Computed values

crystal  symmetry  system  theory  result
TiIr  Cmmm  +0.75% biaxial strain in the (001) plane  LDA  density of states N(E) averaged over approximately E_F ± 0.2 eV 0.807 states/eV per atom; average Fermi velocity 3.554 10⁵ m/s
Hf4N2AsSb  P-6m2  -  HSE  density of states N(E) averaged over approximately E_F ± 0.2 eV 0.256 states/eV per atom
ordered VS0.5Se0.5Te  P3m1  -  BEEF-vdW  density of states N(E) averaged over approximately E_F ± 0.2 eV 0.853 states/eV per atom; spin polarization ratio near the Fermi energy 72.82 %; maximum site-projected spin moment 1.304 μ_B
ordered Sn0.5Ge0.5  P3m1  -  HSE  density of states N(E) averaged over approximately E_F ± 0.2 eV 0.073 states/eV per atom
Pd2AuAl  P4/mmm  -  PBEsol+SOC  density of states N(E) averaged over approximately E_F ± 0.2 eV 0.312 states/eV per atom; average Fermi velocity 7.771 10⁵ m/s
Ge3Sn  R-3m  -  r²SCAN  density of states N(E) averaged over approximately E_F ± 0.2 eV 0.031 states/eV per atom
WRu2Zn  Fm-3m  -  r2SCAN-L  density of states N(E) averaged over approximately E_F ± 0.2 eV 0.138 states/eV per atom
Ni2CuAl  I4/mmm  -1% biaxial strain in the (001) plane  r²SCAN  density of states N(E) averaged over approximately E_F ± 0.2 eV 0.328 states/eV per atom; average Fermi velocity 6.737 10⁵ m/s; E_strained − E_unstrained 1.178 meV per atom; average in-plane stress (tensile positive) -1.457 GPa
Nb2VRh  P4/mmm  +1.5% biaxial strain in the (001) plane  r²SCAN  density of states N(E) averaged over approximately E_F ± 0.2 eV 0.842 states/eV per atom; average Fermi velocity 3.107 10⁵ m/s; E_strained − E_unstrained 6.936 meV per atom; average in-plane stress (tensile positive) 4.679 GPa
NbO-type WN  -  -  rev-vdW-DF2  density of states N(E) averaged over approximately E_F ± 0.2 eV 0.282 states/eV per atom
LaYCu2  P4/mmm  -  r²SCAN  density of states N(E) averaged over approximately E_F ± 0.2 eV 0.742 states/eV per atom; intraband plasma frequency ω_p (isotropic average) 5.010 eV; intraband plasma energy for polarisation parallel to the basal plane 5.274 eV; intraband plasma energy for polarisation parallel to the c axis 4.433 eV; direction-averaged ρλ 11.44 10⁻¹⁶ Ω m²; in-plane ρ_0 × λ (⊥ c) 10.31 10⁻¹⁶ Ω m²
Co4PtAl5  P4/mmm  +3.38% shear strain between [110] and [001]  WC  density of states N(E) averaged over approximately E_F ± 0.2 eV 0.345 states/eV per atom
MoNi  Pmma  +2.25% shear strain between [001] and [100]  HSE  density of states N(E) averaged over approximately E_F ± 0.2 eV 0.616 states/eV per atom; average Fermi velocity 4.194 10⁵ m/s; E_strained − E_unstrained 2.618 meV per atom; shearing stress 2.923 GPa
HfAuCuIn  F-43m  on the lattice of HfPdCuIn  r2SCAN+rVV10  density of states N(E) averaged over approximately E_F ± 0.2 eV 0.298 states/eV per atom; average Fermi velocity 7.790 10⁵ m/s
Ta3In  P4/mmm  -2.4% biaxial strain in the (100) plane  rev-vdW-DF2  density of states N(E) averaged over approximately E_F ± 0.2 eV 0.603 states/eV per atom; average Fermi velocity 3.503 10⁵ m/s; E_strained − E_unstrained 14.57 meV per atom; average in-plane stress (tensile positive) -4.927 GPa
InZnGaAl2  I4mm  -  PBEsol+D3  density of states N(E) averaged over approximately E_F ± 0.2 eV 0.360 states/eV per atom